Simulation summary

Experimentally, CsCl (Pm-3m) has a refractive index of 1.642 (at 589 nm, 8-coordinate polymorph). Within HSEsol, α-CsCl [Pm-3m] (remark: of the electrons alone, at long wavelengths) is found to have a real part of the refractive index of 1.67 and a linear birefringence of 0.000.

When Mn2Sb (P4/nmm) is measured, the saturation moment per atom is 0.627 μB (tetragonal). tetragonal Mn2Sb [#129] was studied in r2SCAN+D3 (remark: D3 may have made this false), where its net spin moment equals 0.3 μB per atom.